- amorphous multicomponent oxide with In, Ga and Zn cations in a mole ratio of 1:4:1, O atom (of a hydroxyl; neighbours Ga at 1.85 Å (which has 4 O), In at 2.11 Å (5 O); H at 1.020 Å; 1.02 Å from the defect) at interstitial H (charge +1; as a hydroxyl; nearest metals In at 2.4 Å, Ga at 2.5 Å, Ga at 2.6 Å, Ga at 2.8 Å and Ga at 3.0 Å): r²SCAN (remark: such values missed their lab check; a learned potential made the glass) ¹⁷O quadrupolar coupling constant C_Q 5.54 MHz, electric-field-gradient (EFG) asymmetry η 0.53
- gas-phase dissociative ionization e⁻ + GeH2(vinyl) → GeH(vinyl) + H⁺ + 2 e⁻: PBE0-D3(BJ)//ωB97X-D3(BJ) (remark: not checked against measurements) 0 K thermochemical limit for the reaction 15.97 eV
- the aqueous cleavage of the Si-N bond of Si(OSiH3)2(NH2)-NHSiH3 (a cluster model of silicon oxynitride) by H3PO4, 3 further explicit waters, etchant at 1 mol/L, associative path: r2SCAN-D4/SMD//B3LYP-D4 (remark: this method missed its lab check) free energy of the pre-reaction complex with respect to the isolated reactants at 25 °C 0.7 kJ/mol, Gibbs free energy of the first transition state (Si-O bond formation) relative to the separated reactants at 25 °C 20.4 kJ/mol, ΔG(INT1, adduct) at 25 °C relative to separated reactants -13.6 kJ/mol, TS2 free energy vs. free reactants (2 H transfers, 25 °C) 1.5 kJ/mol, G_rel of intermediate 2 (adduct, 25 °C, reference: reactants at infinite separation) -21.6 kJ/mol, ΔG(separated reactants → Si-N cleavage TS3) at 25 °C -5.6 kJ/mol
- diamond cubic elemental silicon, Ni_Si, charge state q = 0: r²SCAN (remark: rough, as its electronic state depends on the k-points) Ni off-site displacement Δr 0.21 Å
- H2S on AlN(10-10) with full OH coverage of the top Al atoms and full H coverage of the top N atoms (one per atom), non-dissociative adsorption, θ = 1.08 nm⁻²: r2SCAN+rVV10 (remark: the surface is metastable, as it has a lower form) deformation energy of the substrate 0.11 eV, adsorbate deformation energy 0.01 eV, interaction energy of the strained adsorbate and surface in the distortion/interaction analysis -0.51 eV, non-local dispersion part of the adsorption energy -0.15 eV, ΔZPVE upon adsorption 0.07 eV, highest normal-mode wavenumber of the adsorbate in the harmonic approximation 2579 1/cm
- gas-phase reaction Ge(NMe2)4 + H2O → Ge(NMe2)3(OH) + HNMe2: ωB97M(2)//PBE0-D3(BJ) (remark: not checked against measurements) enthalpy of reaction at 298 K -20.9 kJ/mol
- amorphous multicomponent oxide with In, Ga and Zn cations in a mole ratio of 3:1:1, O atom (bonded to 2 In and 2 Ga at 1.86 to 2.31 Å), non-defective cell, melt-quench realization 4: LAK on r2SCAN geometries (remark: such values missed their lab check; a learned potential made the glass) ¹⁷O quadrupolar coupling constant C_Q -2.29 MHz
- amorphous indium gallium oxide with an atomic In:Ga ratio of 1:1, O atom (neighbours In at 2.17 Å (which has 5 O), In at 2.18 Å (4 O), In at 2.25 Å (6 O), In at 2.51 Å (6 O); 2.57 Å from the defect) at an O vacancy holding one H (charge +1; as H on metal; the missing O was bonded to 3 In; nearest metals In at 2.0 Å, In at 2.1 Å, In at 2.5 Å, Ga at 3.2 Å and In at 3.5 Å): r²SCAN (remark: such values missed their lab check; a learned potential made the glass) ¹⁷O quadrupolar coupling constant C_Q 3.02 MHz, electric-field-gradient (EFG) asymmetry η 0.70
- amorphous Al2O3 with 7.2 OH per nm², surface O atom (bonded to H and 2 Al; donating an H bond to O; 3.3 Å below the adsorbate-free surface's top heavy atom) beside reacted XeF2 (split into Xe (with no bond to the surface) and 2 × F (on Al)), coverage 0.90 per nm²: r2SCAN ΔSCF on r2SCAN+rVV10 geometries (remark: its lab check passed, but had no case like this; one small patch, and a learned potential made the glass; the surface is metastable, as it has a lower form; other products may be lower) BE(O 1s) relative to E_vac of the surface prior to adsorption (single-line experimental calibration) 536.85 eV, XPS chemical shift of O 1s from the substrate component 0.82 eV, initial-state O 1s chemical shift referenced to the substrate signal 0.29 eV, final-state term of ΔEB(O 1s) relative to the substrate peak 0.53 eV
- bare Co(0001), tricarbonyl(trimethylenemethane)ruthenium adsorbed on a full inhibitor layer of aniline (bound by aniline → C6H6N* + ½ H2; 2.0 per nm²), less one molecule per cell,, 1.47 nm² cell: transition-state theory on rev-vdW-DF2//r2SCAN+rVV10 (remark: not checked against measurements; with estimated vibrations) Arrhenius activation energy of molecular desorption at 250 °C 0.68 eV, lg(k_des/s⁻¹), molecular desorption, T = 150 °C 10.0, lg(k_des/s⁻¹), molecular desorption, T = 250 °C 11.6, lg(k_des/s⁻¹), molecular desorption, T = 350 °C 12.6
- extra Se atom at an in-layer interstitial site of free-standing ML 2H-WSe2 at 2% compressive biaxial strain: HSE06 (remark: the same atoms are lower as another defect; not checked against measurements) E_f(q = 0), referenced to bulk Se 7.63 eV, E^f(q = 0) at the W-rich limit 8.58 eV, E^f(q = 0) at the Se-rich limit 7.63 eV
- Nb [Im-3m], P on Nb's site at the top of the slip by 1/2[1-11] on (110): r²SCAN Bader charge on P at the site closest to the fault plane -1.47 e, shortest interatomic distance from P at the site adjacent to the fault plane (closest site) 2.635 Å, net atomic charge of P from Bader analysis, far from the fault -1.41 e, nearest-neighbor distance of P far from the fault 2.81 Å, defect relaxation volume away from the fault, in the bulk-like region -7.0 Å^3